Simulation summary

a collision-limit estimate on ωB97M-V//PBE0-D3(BJ) predicts that the gas-phase reaction GaCl(NH2)2 → GaCl(NH2) + NH2 (remark: not checked against measurements) has an upper limit of log10 k∞ (k∞ in s⁻¹) at 200 °C of -22.2, an upper limit of log10 k∞ (k∞ in s⁻¹) at 300 °C of -15.1 and an upper limit of log10 k∞ (k∞ in s⁻¹) at 400 °C of -10.2. ωB97M-V//ωB97X-D3(BJ) gives the gas-phase dissociation Ru(C6H6)(cod)⁻ → Ru(cod)⁻ + C6H6 (cod: 1,5-cyclooctadiene) (remark: not checked against measurements; the ion is at best metastable) an E$_{diss}$ at 0 K of 2.00 eV. one-shot HSE06 on r2SCAN+rVV10 orbitals and geometries predicts that an unsupported 2-cation-layer Hf$_{0.5}$Zr$_{0.5}$O$_2$ (110) slab cleaved from the centrosymmetric orthorhombic Pbcn phase (indexed on a 5.0 × 5.7 × 5.2 Å cell, Hf and Zr in alternate planes, bare) (remark: not checked against measurements; the film left that phase as it relaxed, and what it became depends on the search) has a surface excess energy per unit area relative to the parent crystal, averaged over both sides of 1.325 J/m² and an energy difference E − E$_m$ (m: bulk monoclinic P21/c phase) of 894.5 meV per cation. r2SCAN+rVV10 predicts that one NH3 molecule in fluorinated silicate glass (SiOF) containing 7 at.% F (Si$_{36}$F$_8$O$_{68}$ cell) (at one cell's lowest site, centred 2.38 Å from the nearest atom of the undisturbed glass, closest contact N to Si 1.99 Å, at rest) (remark: the glass is a bond-switching model) has a net Bader charge on the molecule of 0.06 e, a maximum intramolecular bond distance of 1.022 Å, a Δr$_{max}$ of the host atoms of 0.33 Å and a distortion energy of the glass matrix of 1.21 eV. DD-PBE0 gives fluorine interstitial in melt-quenched amorphous InGaZnO$_4$ (3 K/ps) (at a site where it rests at charge -1 as a fluoride ion, with F bonded to Ga at 2.07 Å, In at 2.12 Å, Fermi level at the conduction band minimum, against ½F2) (remark: a learned potential made the glass; not checked against measurements; one site in one model) an E$_{form}$, charge state -1 of -3.52 eV. r2SCAN+rVV10 gives a free-standing (111) film of 2 cation layers cut from polar orthorhombic (Pca21) HfO2 (polar axis c, with 1 × (F⁻ added on the positive face and O replaced by F on the negative face) per 45 Å² cell) (remark: not checked against measurements) an interlayer relaxation between cation layers 1 and 2 relative to the bulk (numbered from the positive polar surface) of -0.2 %. PBEsol + Boltzmann transport with a constant mean free path predicts that SrRh2As2 (I4/mmm) (r2SCAN structure) (remark: not checked against measurements) has a [ρ(B) − ρ(0)]/ρ(0) (orbital, B ⊥ J, mean of three axes, Bλ = 100 T nm) of 0.91 %, a [ρ(B) − ρ(0)]/ρ(0) (orbital, B ⊥ J, mean of three axes, Bλ = 1000 T nm) of 32 %, a longitudinal orbital magnetoresistance Δρ/ρ at Bℓ = 100 T nm, averaged over three axes of 0.30 % and a longitudinal orbital magnetoresistance Δρ/ρ at Bℓ = 1000 T nm, averaged over three axes of 10 %. HSE06 on r2SCAN geometries predicts that a Zn atom (bonded to 4 O at 1.89 to 2.08 Å) in amorphous oxide with a metal composition of In:Ga:Zn = 3:1:2 (defect-free, quenched sample 2) (remark: such values missed their lab check; a learned potential made the glass) has an electric quadrupole interaction constant C_Q(⁶⁷Zn) of -24.3 MHz. r2SCAN on HSE06 geometries predicts that interstitial Ge in zinc-blende SiGe (F-43m) (an ordered alloy, charge +1, spin 1/2, about Cs symmetry, nucleus: Ge with 4 Ge at 2.44 to 2.60 Å and 1 Si at 2.47 Å, part of the defect, 2.47 Å from the atom with the most spin) (remark: this charge is never the stable one) has a spin density integrated over the atom's Voronoi cell of 0.042 electrons. harmonic transition-state theory on rev-vdW-DF2 predicts that the reaction HfCl4* + H* → HfCl3* + HCl* on Hf/N-terminated HfN(100) (remark: this method missed its lab check on barriers; the program warned about an electronic state; freeing the products takes more than this barrier; probably too high; only an estimate, as no saddle converged; a reactant or product has no intact minimum) has a log10 of the forward rate constant in s⁻¹ at 200 °C, per site at unit coverages of -16.6, a log10 of the forward rate constant in s⁻¹ at 300 °C, per site at unit coverages of -11.1 and a log10 of the forward rate constant in s⁻¹ at 400 °C, per site at unit coverages of -7.2. PBEsol on r2SCAN geometries predicts that one impact of a neutral 15 eV Ar atom on Si(100)-(2×1), with one Br on each dimer atom (incident along the normal, aimed at a point 0.1 Å from the highest atom, which is Br, on a line that passes 0.10 Å from Br 2.1 Å above the top and 0.70 Å from Si at the top, slab at 0 K, at the moment of the greatest force on the projectile) (remark: not checked against measurements; one trajectory, not a mean) has a potential energy U, with U = 0 for the slab at rest and the projectile infinitely far away of 10.10 eV. r2SCAN+rVV10 predicts that a freestanding MgO thin film with (100) surfaces and 8 cation layers derived from the Fm-3m rocksalt structure (2×2 cell, with 2 HF taken up on each face per 35 Å² cell) (remark: not checked against measurements) has a surface energy γ (mean of both faces, relative to the crystal and free HF at 0 K) of 0.0 J/m², an energy relative to the bulk rock salt (Fm-3m) phase and free HF at 0 K of -1.5 meV per cation and a ΔE per adsorbed HF with respect to the clean film (negative when adsorption is favored) of -1.417 eV. PBE0-D3(BJ) gives the gas-phase reaction SeHCl → Se + HCl (remark: not checked against measurements) a 298 K reaction enthalpy of 140.6 kJ mol⁻¹ and a ΔS of reaction at T = 298 K and p = 1 bar of 100 J/(mol K). optB88-vdW//r2SCAN+rVV10 gives the reaction C5H14NSi* + H2O → SiMe3(NMe2) + OH* at a full inhibitor layer of (dimethylamino)trimethylsilane (bound by SiMe3(NMe2) → SiC5H14N* + ½ H2; 1.9 per nm²) on clean Ru(0001) (1.57 nm² cell) (remark: r2SCAN+rVV10 missed its lab check on layers' densities and losses) an activation energy from the adsorbed state of 0.89 eV, a ΔE$_{TS}$ (vs. separated reactants) of 0.48 eV, a reaction energy to the adsorbed products, relative to the separated reactants of -0.40 eV, an energy of the separated products relative to the separated reactants of 0.64 eV, a ΔE, separated reactants → separated products, annealed surface of 0.60 eV and a desorption energy E$_{des}$ of the gas-phase product of 1.04 eV. r2SCAN gives a freestanding 0.67 nm (111) film of Ir (iridium) (Fm-3m, #225) (3 atomic layers, 300 K, current along [10-1]) (remark: not checked against measurements) a ballistic-limit G/W (chemical potential shift Δμ = -0.2 eV) of 18.5 G₀/nm, a ballistic-limit G/W (chemical potential shift Δμ = -0.1 eV) of 18.2 G₀/nm, a ballistic-limit G/W (chemical potential shift Δμ = +0.1 eV) of 18.0 G₀/nm and a ballistic-limit G/W (chemical potential shift Δμ = +0.2 eV) of 17.3 G₀/nm. rev-vdW-DF2//r2SCAN+rVV10 gives the reaction HCl(g) → HCl(surface, split or whole) on surface of amorphous Al$_2$O$_3$, initially clean, with HCl adsorbed at an areal density of 5.4 nm⁻² (1.11 nm² cell) (remark: not checked against measurements; a rebuilt layer, which a real surface needn't reach; one patch of a glass that a learned potential made) a mean energy change of the reaction on going from zero to this coverage of -1.36 eV and an average reaction energy from 2.7 per nm² to this coverage of -0.85 eV.